First-principles data

At the r²SCAN level, Sr5SnSi2 (space group I4/mcm) shows a solar energy absorption of an opaque layer of 58 %, a daylight transmission at 10 nm thickness of 27 %, a width of the hyperbolic region of 0.00 eV and an avg. Im ε_inter for λ from 800 to 2500 nm of 6.9.
According to r²SCAN, Ag4Te3S8 (space group #166) has a solar energy absorption of an opaque layer of 59 %, a daylight transmission at 10 nm thickness of 28 %, a width of the hyperbolic region of 0.00 eV and an avg. Im ε_inter for λ from 800 to 2500 nm of 4.7.